Task: estimate the HSE06 result for Ta on Ga's site in wurtzite GaN (space group P63mc) (charge +1, spin 1/2, about Cs symmetry, nucleus: Ga with 4 N at 1.92 to 1.96 Å, 3.27 Å from the atom with the most spin, mean of 2 alike) (remark: the isotropic part lacks core polarization).
Answer: isotropic ⁶⁹Ga hyperfine coupling a 132 MHz and axial ⁶⁹Ga hyperfine coupling b (A∥ = a + 2b) 5.24 MHz

Task: estimate the HSE06 on r²SCAN geometries result for an O atom (bonded to 3 Ga; 2.75 Å from the defect) (the higher in coupling of 2 such) at an O vacancy with one H 3.2 Å away (charge -1; as H on metal; the missing O was bonded to 3 Ga; the metals nearest to the vacant site are Ga at 1.6 Å, In at 1.8 Å, Ga at 2.1 Å, Ga at 3.1 Å and Ga at 3.4 Å) in amorphous In-Ga oxide (In:Ga = 1:5) (remark: such values missed their lab check; a learned potential made the glass; metals trap two of the electrons, and in HSE06 such forms are almost never as stable as charge +1).
Answer: quadrupole coupling C_Q of ¹⁷O 6.27 MHz

Q: What does PBEsol give for a single Zr adatom at an A step (with a square microfacet) of Pd(111) (remark: the adatom is metastable, as it's lower once it enters or rearranges the surface)?
A: The energy at the step's foot relative to the terrace is -1.360 eV.

Task: estimate the PBEsol result for the band of the rock of SiH2 bonded to Cl and Ge (one mode per cell) at the reacting site after the step SiH3Cl(g) → SiH2Cl* + H* (at the two atoms of one dimer (bare Si and bare Ge)) on clean 2×1-reconstructed Si(001) surface (2.4 nm² cell) (remark: the product may have lower forms).
Answer: harmonic wavenumber 444 cm-1

Task: estimate the PBEsol result for NiGe (space group Pnma) (MnP-type structure, axes b < a < c, in shear on (101) along [010], other stresses relaxed) (remark: not checked against measurements; the functionals may not fail in the same way).
Answer: engineering shear strain at the peak stress 10.5 %

Q: What does r²SCAN+rVV10 give for an unsupported 8-cation-layer (011) slab cleaved from ferroelectric o-Hf0.5Zr0.5O2 (Pca21) (polar axis c, Hf and Zr in alternate planes, at +1.5% biaxial strain, bare) (remark: not checked against measurements; it may have no barrier to the lower form; only metastable)?
A: The mean bond length of O bound to 2 cations (at the polarization's positive face) is 2.01 Å, the mean Bader charge of O bound to 2 cations (at the polarization's positive face) is -1.26 e, the mean bond length of O bound to 3 cations (at the polarization's positive face) is 2.17 Å and the mean Bader charge of O bound to 3 cations (at the polarization's positive face) is -1.34 e.

Q: What does optB86b-vdW on r²SCAN geometries give for a Zn(N) center in Ta4N5 (space group #87) (the lowest of the inequivalent sites) (remark: not checked against measurements)?
A: The solution energy (against bulk Zn and N2) is 4.09 eV.

Q: What does HISS give for C on O's site in monoclinic ZrO2 (space group P21/c) (on the O site with 3 Zr neighbours at a mean 2.09 Å, net spin 2 μB at charge +2 and 1 μB at charge +1, in a metastable form at charge +2) (remark: one charge is never the lowest (negative U); the host also self-traps holes; such barriers missed their lab check, and real ones can be far lower)?
A: The classical capture barrier from the configuration-coordinate curves (hole capture at charge +1) is 1.25 eV and the Marcus capture barrier (hole capture at charge +1) is 1.30 eV.

Task: estimate the r²SCAN+rVV10 result for the band of the antisymmetric Mo-O stretch of O bonded to Hf and Mo (2 modes per cell) at the reacting site before the step O-MoO2Cl* + H2O → O-MoO2(OH)* + HCl (earlier: MoO2Cl2 binds at O-H and loses Cl as HCl) on (-111) facet of monoclinic HfO2 hydroxylated to 2.3 terminal and 2.3 bridging OH sites per nm² (1.3 nm² cell) (remark: such values missed their lab check in r2SCAN+rVV10).
Answer: harmonic wavenumber (intensity-weighted mean) 821 cm-1

Task: estimate the r²SCAN with semicore states result for an O atom (bonded to 3 In at 2.00 to 2.13 Å) in amorphous In-Ga oxide (In:Ga = 3:1) (defect-free, quenched sample 6) (remark: such values missed their lab check; a learned potential made the glass).
Answer: quadrupole coupling C_Q of ¹⁷O 4.93 MHz

Q: What does harmonic transition-state theory on r²SCAN+rVV10//rev-vdW-DF2 give for PtF4(a) → PtF3(a) + F(a) on the Pt(111) facet (remark: the same calculation in rev-vdW-DF2 missed its lab check on barriers)?
A: The log10 of the forward rate constant in s⁻¹ (200 °C) is 6.0, the log10 of the forward rate constant in s⁻¹ (300 °C) is 7.2, the log10 of the forward rate constant in s⁻¹ (400 °C) is 8.0 and the log10 of the backward rate constant in s⁻¹ (300 °C, per site at unit coverages) is 6.8.

Task: estimate the r²SCAN+rVV10 + SOC result for MoS2 (2H, freestanding monolayer, 2% biaxial tension) with P in place of one S atom (remark: such values missed their lab check).
Answer: transition level above valence band (+1/0) -0.29 eV, transition level below conduction band (+1/0) 1.58 eV, transition level relative to the vacuum level (+1/0) -6.30 eV, transition level above valence band (0/-1) 0.51 eV, transition level below conduction band (0/-1) 0.78 eV and transition level relative to the vacuum level (0/-1) -5.50 eV